Simulation summary

| Formula | Symmetry | System | Theory | Remark | Result |
|---|---|---|---|---|---|
| orthorhombic IrSi | Pnma, no. 62 | V_Si center | PBEsol + defect scattering theory | not checked against measurements; the crystal distorts easily, so it may depend on the cell; only the initial slope, as a whole at.% may add far less; may not be converged with the cell's size; may depend on the cell's size | average residual resistivity per at.% over crystal directions, dilute limit 229 μΩ cm per at.% |
| cubic Al | Fm-3m, no. 225 | Pb_Al center | PBEsol + defect scattering theory | - | residual resistivity increase per at.% of defects, dilute limit 0.891 μΩ cm per at.% |
| PdAl | P213 | Pd vacancy | LAK + defect scattering theory | not checked against measurements | residual resistivity increase per at.% of defects, dilute limit 11.8 μΩ cm per at.% |
| orthorhombic YSi | Cmcm, no. 63 | C_i center | r²SCAN + defect scattering theory | not checked against measurements | average residual resistivity per at.% over crystal directions, dilute limit 47.0 μΩ cm per at.%; residual resistivity increase per at.% of defects along [100], dilute limit 76.6 μΩ cm per at.%; residual resistivity increase per at.% of defects along [010], dilute limit 53.0 μΩ cm per at.%; Δρ0,c per at.% in the dilute limit 11.5 μΩ cm per at.% |
| Mo | Im-3m | interstitial F | r²SCAN + defect scattering theory | - | residual resistivity increase per at.% of defects, dilute limit 8.10 μΩ cm per at.% |
| cubic NiAl | Pm-3m, no. 221 | Si_Ni center | LAK + defect scattering theory | not checked against measurements | residual resistivity increase per at.% of defects, dilute limit 4.66 μΩ cm per at.% |
| cubic NiSi2 | Fm-3m, no. 225 | Si_i center, forcing a single Ni atom off its regular site | LAK + defect scattering theory | not checked against measurements; the real crystal may never be dilute in its defects; less reliable, as a host atom has left its site; another form may be the real one | residual resistivity increase per at.% of defects, dilute limit 27.7 μΩ cm per at.% |
| cubic W | Im-3m, no. 229 | Ni_W center | RPBE + defect scattering theory | - | residual resistivity increase per at.% of defects, dilute limit 8.13 μΩ cm per at.% |